| compound | space group | system | theory | remark | ionization potential [eV] | lab value |
|---|---|---|---|---|---|---|
| GaInO2 | R3m | isolated sheet, 1 layer | PBE+D3(BJ) | doubtful | 6.34 | - |
| aluminium monoselenide | C2/m | isolated sheet, 2 layers | r2SCAN+D3(BJ) | - | 5.20 | - |
| SnGeN2 | Ima2 | (010) surface, 7.8 Å film | DFT-PBE | - | 4.66 | - |
| magnesium monosulfide | P6_3mc | (10-10) slab, 7.0 Å film | DFT-PBE | - | 6.62 | - |
| aluminum(III) oxide | R-3 | (11-20) slab, 9.6 Å film | DFT-PBE | - | 7.30 | - |
| Cd2SeTe2Zn | Imm2 | (010) slab, 4.4 Å film | DFT (LDA) | - | 5.45 | - |
| α-quartz silicon(IV) oxide | P3_121 | (0001) slab, 9.2 Å film | HSEsol | - | 9.66 | SiO2 (amorphous): ionisation energy 9.4 eV |
| BiSb3Te6 | Pm | isolated sheet, 2 layers | PBE+D3(BJ) | - | 4.72 | - |
| CdH2SnSr | P3m1 | (11-20) slab, 7.1 Å film | RPBE | - | 3.94 | - |
| high-temperature clinoenstatite (MgSiO3) | C2/c | (001) surface, 9.8 Å film | DFT-PBEsol | - | 6.20 | - |
| C2SiTi | P3m1 | (11-20) slab, 9.7 Å film | DFT-HSE06 | - | 4.63 | - |
| Bi2Se3 | Pnma | (010) surface, 4.1 Å film | HSE06@PBE | - | 6.01 | - |